Calculated properties

Crystal, Symmetry, System, Theory, Result
La2NiO4, Cmce, O 1s core level, r2SCAN+U, binding energy relative to the valence band maximum 528.62 eV
wurtzite ZnO, P63mc, Zn 2p3/2 core level, hybrid DFT (HSE06), binding energy relative to the valence band maximum 1016.52 eV
barium metaniobate, "Pbam, no. 55", Nb 3d5/2, hybrid DFT (HSE06), binding energy relative to the valence band maximum 203.21 eV
ordered Hf0.5Zr0.5O2, "Cmmm, no. 65", "Hf 4f, reference: hafnium, in space group 194", DFT (r2SCAN), binding energy relative to the valence band maximum 14.37 eV; shift in binding energy 0.17 eV; initial-state contribution to the core-level shift -1.82 eV; screening contribution to the core-level shift 1.99 eV
Al4BaO7, "Pnma, no. 62", Al 2p3/2, hybrid DFT (HSE06), binding energy relative to the valence band maximum 70.46 eV
stannite CZGeSe, "I-42m, no. 121", "Zn 2p, reference: zinc, in space group 194", DFT (r2SCAN), binding energy relative to the valence band maximum 1021.96 eV; shift in binding energy 0.16 eV; initial-state contribution to the core-level shift -0.58 eV; screening contribution to the core-level shift 0.74 eV
Ba3O5Ti, "I4/mcm, no. 140", "O 1s, reference: IrO2, in space group 136", DFT (r2SCAN), binding energy relative to the valence band maximum 528.48 eV; shift in binding energy -1.52 eV; initial-state contribution to the core-level shift -2.85 eV; screening contribution to the core-level shift 1.33 eV
ordered LiTa0.5Nb0.5O3, "R3, no. 146", "O 1s, reference: IrO2, in space group 136", DFT (r2SCAN), binding energy relative to the valence band maximum 527.60 eV; shift in binding energy -2.40 eV; initial-state contribution to the core-level shift -3.84 eV; screening contribution to the core-level shift 1.44 eV
AlSiTe, "R-3m, no. 166", "Te 3d, reference: NiTe2, in space group 164", DFT (r2SCAN), binding energy relative to the valence band maximum 573.05 eV; shift in binding energy 0.43 eV; initial-state contribution to the core-level shift -0.69 eV; screening contribution to the core-level shift 1.11 eV
clinoenstatite-type magnesium metagermanate, -, O 1s, hybrid DFT (HSE06), binding energy relative to the valence band maximum 527.63 eV
caesium hypophosphite, "Pnma, no. 62", P 2p3/2, hybrid DFT (HSE06), binding energy relative to the valence band maximum 129.50 eV
Na2Si3O7·H2O, P21/c, "Si 2p core level, reference: silicon, in space group 227", DFT (r2SCAN), binding energy relative to the valence band maximum 100.15 eV; shift in binding energy 1.36 eV; initial-state contribution to the core-level shift -1.36 eV; screening contribution to the core-level shift 2.72 eV
In7GaO12, C2/c, "In 3d core level, reference: indium, in space group 139", DFT (r2SCAN), binding energy relative to the valence band maximum 442.45 eV; shift in binding energy -1.45 eV; initial-state contribution to the core-level shift -3.14 eV; screening contribution to the core-level shift 1.69 eV
ordered Hf0.75Ti0.25O2, "I-42m, no. 121", "Hf 4f, reference: hafnium, in space group 194", DFT (r2SCAN), binding energy relative to the valence band maximum 14.31 eV; shift in binding energy 0.11 eV; initial-state contribution to the core-level shift -1.72 eV; screening contribution to the core-level shift 1.84 eV
ordered Sn0.75Ge0.25O2, "Immm, no. 71", Ge 3d5/2, hybrid DFT (HSE06), binding energy relative to the valence band maximum 28.58 eV
chalcopyrite ZnSiAs2, I-42d, "As 3d core level, reference: arsenic, in space group 166", DFT (r2SCAN), binding energy relative to the valence band maximum 40.60 eV; shift in binding energy -1.10 eV; initial-state contribution to the core-level shift -1.49 eV; screening contribution to the core-level shift 0.39 eV